Calculated properties

crystal; symmetry; method; shear modulus (Hill average) [GPa]; Young's modulus (Hill average) [GPa]; elastic constant C11 [GPa]; elastic constant C12 [GPa]; elastic constant C13 [GPa]; elastic constant C33 [GPa]
rhombohedral In2PSb; R3m; SevenNet-l3i5 (machine-learned potential); 18.90; 49.48; 68.25; 29.93; 27.97; 80.49